First-principles data

Formula & Symmetry & Case & Theory & Remark & Result \\
\hline
low-density a-InGaZnO4 (ρ = 5.53 g/cm³) & - & 24 Zn atoms, defect-free, quenched sample 8 & DFT (r2SCAN) & not checked against measurements; a learned potential made the glass & one-sigma scatter of initial-state 1s BE shifts among Zn atoms 0.31 eV; most negative initial-state Zn 1s XPS chemical shift from the mean binding energy -0.62 eV; highest Zn 1s binding energy shift from the atoms' average in the initial-state approximation 0.52 eV \\
monoclinic HfO2 & P21/c & interstitial Hf, net spin 0 μB at charge +2 and 1 μB at charge +1 & HISS + one-dimensional multiphonon theory with HSE06 coupling & a lower electronic state was found; near or past the s-wave limit, so it only shows fast capture; such values missed their lab check badly, and real capture can be far faster & direct multiphonon electron capture cross-section at room temperature, charge state +2 5.2e-15 cm² \\
fluorinated α-Al2O3(0001), with 10.2 F per nm² & - & reaction Al* + 3 F* + 2 CH4(g) → Al vacancy + AlF(CH3)2(g) + 2 HF(g) at a top Al atom (originally bonded to 3 F and 3 O), in a rebuilt form of the surface, 1.37 nm² cell & ωB97M-V//r2SCAN+rVV10 & r2SCAN+rVV10 missed its lab check on which materials etch; the starting site has a lower form; the surface has many rebuilt forms, and lower ones may exist & overall reaction energy per atom removed 8.25 eV \\
near-interface V_O, a-Al2O3 on bixbyite In2O3(001) & - & 1.1 Å into the amorphous Al2O3 from interface 2, total charge 0, reaction: the O vacancy + H2 → 2 H on its cations & RPBE & one path at one site in one model; an end point may not be fully relaxed; may include a change elsewhere in the stack; not checked against measurements & ΔE = E_final − E_initial -0.84 eV \\